Within HSE12s, 4H-ZnS (at a pressure of 7.5 GPa) is found to have a calculated E_g^dir of 3.995 eV. Experiment gives ZnS (4H, P63mc) at ambient pressure a band gap of 3.85 eV. Within r2SCAN+D3(BJ)-ATM, Si5C3 (R3m) is found to have a V/N of 12 A^3/atom. Within DFT (LDA), B3 MgSe ((001) biaxial strain, ε = -1.5%) is found to have an energy relative to the unstrained structure of 1.632 meV atom⁻¹ and an average in-plane stress (tensile positive) of -0.683 GPa. BaPdAg2 (R-3m) was studied in hybrid DFT (HSE06) (remark: without LO-TO splitting), where its ω_max(Γ) equals 159 1/cm.